Computed values

At the r2SCAN+rVV10 level, B4P3N (Imm2) (+2% biaxial strain in the (010) plane) shows a strain energy of 20.91 meV atom⁻¹ and an avg. in-plane stress (+ = tension) of 10.85 GPa. At the MACE-MPA-0 (machine-learned potential) level, LaRuBN (P4/nmm) shows a minimum optical phonon frequency ω_min at the Γ point (imaginary modes negative) of 70.94 cm⁻¹. At the r²SCAN level, CoPd2Si6 (P-3m1) (on the lattice of CoNi2Si6) shows a phonon-induced electrical resistivity parallel to the basal plane at 300 K of 9.772 micro-ohm cm, a phonon-limited electrical resistivity ρc at 300 K of 14.50 micro-ohm cm, a λe-ph of 0.249 and a 300 K electron mean free path of 20.79 nm. At the PBEsol level, BeGeSb2 (I-42d) shows a minimum optical phonon frequency ω_min at the Γ point (imaginary modes negative) of 64.90 cm⁻¹, a lattice thermal conductivity (κxx + κyy + κzz)/3 at 300 K of 32.25 W/(m K), a lattice thermal conductivity perpendicular to the c axis at 300 K of 32.38 W/(m K) and an average κL at 300 K (isotopically pure) of 33.88 W/(m K). According to r2SCAN+rVV10, WMo2STe3Se2 (Cm) (-3% biaxial strain in the (001) plane) has a length of lattice vector a of 17.01 Å, a b of 3.293 Å, a lattice parameter c of 7.328 Å, a mass per unit volume of 7.835 g/cm^3, a nearest-neighbor distance averaged over all atoms of 2.532 Å and a minimum first-shell coordination distance d_min of Mo of 2.385 Å. At the r2SCAN+rVV10 level, RuNiSn4 (R-3m) shows a volume per atom of 20.3 A^3/atom. At the PBEsol level, Ca2Pt2CoNiP4 (C222) shows a minimum optical phonon frequency ω_min at the Γ point (imaginary modes negative) of 80.73 cm⁻¹. At the WC level, MgScCu2 (P4/mmm) shows an electronic DOS in a window of about ±0.2 eV centered on the Fermi energy of 0.566 states/eV per atom and a ⟨vF⟩ of 5.582 10⁵ m/s. At the PET-OMat-S (machine-learned potential) level, NbMo4Si (Amm2) (remark: without LO-TO splitting) shows a highest optical phonon frequency at Γ of 281 cm⁻¹. At the PBEsol level, AlInSiS (Cc) shows a formation enthalpy of -0.25 eV atom⁻¹. According to r²SCAN, LaAg4Zn (Cmmm) has an electronic DOS in a window of about ±0.2 eV centered on the Fermi energy of 0.554 states/eV per atom. According to PBEsol, TiRuAl2 (P4/mmm) has a formation enthalpy of -0.51 eV atom⁻¹.